We ran DFT-PBE on ScVAlAs (100) (Pmn2₁) (7.5 Å slab) (remark: doubtful: it includes the strain energy of another functional's geometry) and found that its surface formation energy is 1.2 J/m².
When the (11-20) surface of AlBN2 (R3m) (7.2 Å film) is calculated with MACE-MPA-0 (machine-learned potential), the surface formation energy is 1.1 J/m².
We ran PET-MAD-S 1.6 (machine-learned potential) on the (001) surface of Ta2TiC3 (I4/mmm) (13.2 Å film) and found that its surface formation energy is 1.3 J/m².
When Fe₂CoCu (110) (Pmmm) (8.0 Å slab) is calculated with RPBE (remark: doubtful: it includes the strain energy of another functional's geometry), the surface formation energy is 1.7 J/m².
We ran DFT-PBE on TiSiO₄ (100) (Cmmm) (6.3 Å slab) and found that its surface formation energy is 0.4 J/m².
We ran DFT-PBE on PdAuSn₈ (010) (C222) (11.8 Å slab) and found that its surface formation energy is 0.3 J/m².
When anticotunnite Rb₂S (010) (7.6 Å slab) is calculated with DFT-PBEsol, the surface formation energy is 0.3 J/m².
When MgCd₂ZnO₄ (112̄0) (P3m1) (6.8 Å slab) is calculated with DFT (LDA) (remark: doubtful: it includes the strain energy of another functional's geometry), the surface formation energy is 1.2 J/m².
We ran PW91 on rhombohedral GeTe (112̄0) (4.2 Å slab) (remark: doubtful: it includes the strain energy of another functional's geometry) and found that its surface formation energy is 0.1 J/m².
We ran DFT-PBEsol on Sc₂AlN₃ (001) (Immm) (13.7 Å slab) and found that its surface formation energy is 2.8 J/m².
When the (010) surface of HfRuTiN3 (Imm2) (8.3 Å film) is calculated with DFT-PBE (remark: doubtful: it includes the strain energy of another functional's geometry), the surface formation energy is 1.1 J/m².
When the (010) surface of TiMo (Cmmm) (9.3 Å film) is calculated with DFT (r2SCAN), the surface formation energy is 2.3 J/m².
When SnGeO₄ (001) (I4₁/a) (8.2 Å slab) is calculated with SevenNet-l3i5 (machine-learned potential), the surface formation energy is 0.5 J/m².
When the (100) surface of MoGeSi (I4mm) (11.4 Å film) is calculated with DFT-PBE (remark: doubtful: it includes the strain energy of another functional's geometry), the surface formation energy is 2.2 J/m².
We ran DFT-PBEsol on the (100) surface of Cu2Zn (I4/mmm) (3.9 Å film) and found that its surface formation energy is 1.7 J/m².
We ran DFT (r2SCAN) on the (110) surface of Heusler TiCo2Mn (Fm-3m) (4.1 Å film) (remark: doubtful: it includes the strain energy of another functional's geometry) and found that its surface formation energy is 2.5 J/m².
We ran WC on the (110) surface of MnZn (Pm-3m) (10.4 Å film) (remark: doubtful: it includes the strain energy of another functional's geometry) and found that its surface formation energy is 1.9 J/m².
When GaAl₂P₃ (112̄0) (P3m1) (3.9 Å slab) is calculated with DFT-PBE (remark: doubtful: it includes the strain energy of another functional's geometry), the surface formation energy is 0.7 J/m².
When the (11-20) surface of hcp Al (P63/mmc) (21.5 Å film) is calculated with DFT-PBE, the surface formation energy is 1.0 J/m². Experiment gives Al (phase not stated) a mean surface energy of 1.08 J/m² (at melting point).
We ran DFT (LDA) on the (010) surface of InGa2As3 (Imm2) (18.3 Å film) and found that its surface formation energy is 0.8 J/m².
We ran DFT-PBEsol on SnSiO₄ (110) (C222₁) (15.3 Å slab) and found that its surface formation energy is 0.5 J/m².
When SnPb₃Se₂Te₂ (100) (C2/m) (7.2 Å slab) is calculated with DFT-PBEsol, the surface formation energy is 0.4 J/m².
We ran MACE-MPA-0 (machine-learned potential) on rock-salt MgS (110) (20.1 Å slab) and found that its surface formation energy is 0.8 J/m².
When GaAlNAs (112̄0) (R3m) (7.2 Å slab) is calculated with DFT-PBEsol (remark: doubtful: it includes the strain energy of another functional's geometry), the surface formation energy is 0.4 J/m².